DFT results

When the surface reaction Si2Cl6(ads) → 2 SiCl3(ads) on Si-terminated NiSi2(111) with 5.2 CH2CHCH2 per nm² coadsorbed (slab cell with a surface area of 1.15 nm²) is calculated with rev-vdW-DF2 (remark: the layer has a lower arrangement that the search missed; the barrier may be too high, as the path starts above the reactants' lowest state; the surface itself rearranges; the layer rearranges into a higher form than its reference, and a lower one may exist; the search may have missed a lower arrangement of the layer; the barrier may be too low, as DFT didn't follow the whole path), the d(Si–Si) at the saddle point for the bond being cleaved is 3.00 angstrom, the TS imaginary mode frequency with a frozen slab (absolute value) is 193 1/cm, the net adsorbate charge at the transition state from Bader analysis is -0.57 e and the ZPE correction to the forward barrier is -0.04 eV.